Calculated properties

r2SCAN+rVV10//rev-vdW-DF2 gives the reaction IrO(hfac)* → IrO* + hfac* on Ir(111) (hfac: hexafluoroacetylacetonate) (remark: this method puts whole depositions too far uphill) a reaction energy (each species adsorbed separately) of -0.58 eV.

RPBE//rev-vdW-DF2 gives CCHCHC(O)CHC* → CHCHC* + CCHCO* on Rh(111) (remark: not checked against measurements) a reaction energy (each species adsorbed separately) of 0.04 eV.

rev-vdW-DF2 gives *SiH4 → *SiH3 + *H on Ru(0001) predosed with oxygen to 7.9 atoms nm⁻² (1.02 nm² cell) (remark: not checked against measurements; it may split as it lands) a reaction energy (each species adsorbed separately) of -0.08 eV.

optB88-vdW//rev-vdW-DF2 gives TaBr5* → TaBr4* + Br* on the Al-terminated Al3Ta(110) surface (remark: this method puts whole depositions too far uphill) a reaction energy (each species adsorbed separately) of -1.17 eV.

HSE06-D3(BJ)//r2SCAN+rVV10 gives the reaction O-H* + (O)2Zr(NMe2)2* → (O)3Zr(NMe2)* + HNMe2 (later ligand exchange; following O-H* + Zr(NMe2)4 → O-Zr(NMe2)3* + HNMe2 and then O-H* + O-Zr(NMe2)3* → (O)2Zr(NMe2)2* + HNMe2; the grafted Zr is bonded to four O of the surface) on hydroxylated monoclinic ZrO2(-111), with 4.5 bridging OH per nm² (1.33 nm² cell) (remark: not checked against measurements; the initial surface has a lower form) a reaction energy (to the separated products, at the best site found) of 0.85 eV.

rev-vdW-DF2 gives Al(CH3)F2* → Al(CH3)F* + F* on Mo(321) (remark: this method puts whole depositions too far uphill) a reaction energy (each species adsorbed separately) of -0.23 eV.

rev-vdW-DF2//r2SCAN+rVV10 predicts that the reaction HfCp2Cl2 → Hf(C5H5)2Cl* + Cl* (HfCp2Cl2 = dichlorobis(cyclopentadienyl)hafnium) at a full inhibitor layer of aniline (bound by aniline → C6H6N* + ½ H2; 5.4 per nm²), less one molecule per cell, on clean Cu(111) (1.48 nm² cell) (remark: not checked against measurements; a product has no bond to the surface, and might desorb; a surface atom is drawn up, over an unknown barrier) has a reaction energy (from the separated reactants to the adsorbed products) of 1.69 eV.

r2SCAN+rVV10//rev-vdW-DF2 predicts that the surface reaction SiI_ads → I_ads + Si_ads on the mixed Co–Si termination of CoSi(100) (remark: not checked against measurements; the slab's lower magnetic state isn't used) has a reaction energy (each species adsorbed separately) of 0.12 eV.

RPBE//rev-vdW-DF2 gives (CH3)2NNH2* → CH3N(CH3)NH* + H* on N/Ti-terminated TiN(100) (remark: not checked against measurements) a reaction energy (each species adsorbed separately) of 0.23 eV.

r2SCAN+rVV10 predicts that the reaction Al-O + HF → Al-F + H-O of one molecule with one Al-O bond in a-Al2O3 (at one 1.85 Å bond picked for a low transition state, with the attacked Al bonded to 5 O, and the leaving O to 3 Al at angles of 92° and 145° to the bond) (remark: this method missed its lab check on reaction energies; a learned potential made the glass; the search is unsure in glasses with a metal; the attacked bond doesn't fully break) has a reaction energy (from the free gas and the empty glass, negative if favourable) of -0.67 eV.

r2SCAN+rVV10//rev-vdW-DF2 gives the decomposition CH2NC* → CHNC* + H* over Ni-terminated δ-Ni2Si(100), indexed with b < a < c (remark: not checked against measurements) a reaction energy (each species adsorbed separately) of 0.54 eV.

rev-vdW-DF2//r2SCAN+rVV10 predicts that the etch step F2(g) → F (on a further Si) + F (on its neighbour Ge and the site's own Ge), with the surface's Ge-Ge (the named bond) parted (the first reaction of F2 near the Ge-Ge back bond of (*Ge)2(*SiH)GeH) on Si0.5Ge0.5(100)-(2×1), with one H on each dimer atom (1.22 nm² cell) (remark: not checked against measurements; one random arrangement of the alloy) has a reaction energy (from the separated reactants to the product) of -5.00 eV.

r2SCAN+rVV10//rev-vdW-DF2 gives the reaction AlH2(iPr-amd)* → AlH(iPr-amd)* + H* on Al-terminated θ-CuAl2(001) (iPr-amd: N,N'-diisopropylacetamidinate) (remark: this method puts whole depositions too far uphill) a reaction energy (each species adsorbed separately) of 0.70 eV.

RPBE//rev-vdW-DF2 gives the reaction cyclo[CH2CHCHCHCHCH]* → C6H6* + H* on Ru/Si-terminated CsCl-type RuSi(110) (remark: not checked against measurements) a reaction energy (each species adsorbed separately) of -0.05 eV.

optB88-vdW//r2SCAN+rVV10 gives the reaction O-[C4H12NSi]* + MoCp2H2 → O-MoH(C5H5)2* + [C4H12NSi]H (MoCp2H2 = bis(cyclopentadienyl)dihydridomolybdenum) at a full inhibitor layer of bis(dimethylamino)dimethylsilane (bound by SiMe2(NMe2)2 + H* → SiC4H12N* + C2H7N; 2.1 per nm²) on a-SiO2 slab with 4.1 surface OH per nm² (1.45 nm² cell) (remark: not checked against measurements; one patch of a glass that a learned potential made; the slab has a lower form) a reaction energy (from the separated reactants to the adsorbed products) of 0.54 eV and a reaction energy (from the separated reactants to the separated products) of 1.25 eV.

r2SCAN+rVV10//rev-vdW-DF2 gives CHCHCHCHCH* → CHCHCHCCH* + H* on the Si-terminated NbSi2(10-12) surface (remark: not checked against measurements) a reaction energy (each species adsorbed separately) of -0.47 eV.